[PET-OMat-S (machine-learned potential)] lithium zinc antimonide (P6_3mc, no. 186), -2.4% [010] uniaxial strain: strain-induced change in total energy = 2.294 meV per atom, longitudinal stress in uniaxial tension (+) or compression (−) = -1.483 GPa
[PBE] ScLuGa2O6 (P-3m1, no. 164): electron effective mass = 0.34 m₀
[LDA] SnSeTe (P-6m2, no. 187), in the unit cell of MoSeTe: calculated energy band gap = 0.00 eV
[rev-vdW-DF2] rhenium hexachloride (R-3, no. 148), -2% [0001] uniaxial strain: calculated energy band gap = 0.00 eV
[r²SCAN] NiSi2 (Fm-3m), at 3 GPa: near-Fermi-level density of states (DOS, window half-width ≈ 0.2 eV) = 0.268 states/eV per atom, average Fermi velocity = 6.586 10⁵ m/s
[PBEsol] ScInGaN3 (Cm, no. 8), ε_biax = -1.6% in the (100) plane: V/N = 13.3 Å^3/atom
[PBEsol] BaPbTiSnO6 (F-43m, no. 216), +2.4% [001] uniaxial strain: calculated direct gap Eg,dir = 2.577 eV
[PET-OMAD-S (machine-learned potential)] MoWN2 (P3m1, no. 156): K0 = 359 GPa
[r²SCAN] wurtzite InN (P63mc), +1.5% uniaxial strain along [1-100]: mean transverse strain ε_trans = -0.471 %
[PBE+D3(BJ)] HfSSe (P6_3mc, no. 186): density ρ = 7.048 g/cc, mean nearest-neighbour (NN) spacing = 2.595 angstrom, unit-cell parameter a = 3.567 angstrom, c = 12.38 angstrom, avg. NN distance at the Hf site (6 neighbors) = 2.620 angstrom
[rev-vdW-DF2] Cd2Pb2S3Se (P3m1, no. 156): calculated energy band gap = 1.10 eV
[r²SCAN] Cd4SeSTe2 (Pm, no. 6), (001) plane strained biaxially by +2.4%, remaining dimensions unchanged (remark: doubtful): strain-induced change in total energy = 9.976 meV per atom
[rigid-ion Morse (force field)] BST50 (Cm, no. 8), ε_biax = -1% in the (001) plane (remark: doubtful): V/N = 12.3 Å^3/atom
[r²SCAN] lithium zinc vanadate (P4_122, no. 91): net magnetization = 0.00 μB/atom
[r²SCAN] TiCo6Ge3Si3 (P-6m2, no. 187), pressurized to 6 GPa: V/N = 11.7 Å^3/atom
[PBEsol] La2MoN2O2 (P-6m2, no. 187), pressurized to 20 GPa: V/N = 13.4 Å^3/atom